1. polar orthorhombic (Pca21) Hf0.5Zr0.5O2 with La on 6.25% of the cation sites, Ge on 3.12% of the cation sites and compensating vacancies on 1.56% of the O sites, stress-free, one quasi-random Zr15Hf14La2GeO63 cell: hybrid DFT (HSE06) (remark: not checked against measurements) calculated band gap (counting any defect levels) 5.00 eV
2. antipolar Pbca phase of HfO<sub>2</sub> with 75% of the cations replaced by Zr, layer by layer, in adjacent cation planes normal to the b axis of the ferroelectric phase, Zr<sub>24</sub>Hf<sub>8</sub>O<sub>64</sub> supercell, cell shape and volume relaxed to zero stress: HSE06 on r²SCAN+rVV10 geometries calculated band gap (counting any defect levels) 5.58 eV
3. rutile-type TiO<sub>2</sub>–SiO<sub>2</sub> superlattice with (101) interfaces, stacking: 1/1 cation planes, applied stress: none, space group: P21: DD-PBE0 on r²SCAN+rVV10 geometries (remark: not checked against measurements) calculated band gap 3.26 eV
4. monoclinic (P21/c) Hf0.5Zr0.5O2, clamped to the polar phase's (011) plane at -3% biaxial strain, in its own lowest orientation, one quasi-random Hf16Zr16O64 cell: HSE06 on r²SCAN+rVV10 geometries (remark: not checked against measurements) calculated band gap 5.62 eV
5. Er-doped monoclinic Hf<sub>0.5</sub>Zr<sub>0.5</sub>O<sub>2</sub> (P21/c) with Er on 6.25% of cation sites and charge-compensating vacancies on 1.56% of O sites, ε<sub>xx</sub> = ε<sub>yy</sub> = +2% referred to the polar phase's (111) plane, this phase's own lowest-energy orientation, one SQS realization, Hf<sub>15</sub>Zr<sub>15</sub>Er<sub>2</sub>O<sub>63</sub>: HSE06 on r²SCAN+rVV10 geometries (remark: not checked against measurements; 4f levels left out) calculated band gap (counting any defect levels) 5.22 eV
6. Ge-substituted brookite TiO<sub>2</sub> (1 Ge replacing Ti per 16 formula units), SG P1, stress = 0: HSE06 on r²SCAN+rVV10 geometries (remark: not checked against measurements; the brookite cell's phonons weren't tested) calculated band gap 3.92 eV
7. tetragonal (P42/nmc) ZrO<sub>2</sub> doped with 6.25 at.% Sn (cation basis), zero external stress, random alloy modelled by one Zr<sub>30</sub>Sn<sub>2</sub>O<sub>64</sub> SQS: HSE06 on r²SCAN+rVV10 geometries (remark: not checked against measurements) calculated band gap (counting any defect levels) 5.71 eV
8. tetragonal (P42/nmc) Hf0.5Zr0.5O2 with Gd on 3.12% of the cation sites and Ta on 3.12% of the cation sites, stress-free, one quasi-random Hf15Zr15GdTaO64 cell: DFT (LDA) (remark: not checked against measurements; 4f levels left out) calculated band gap (counting any defect levels) 3.87 eV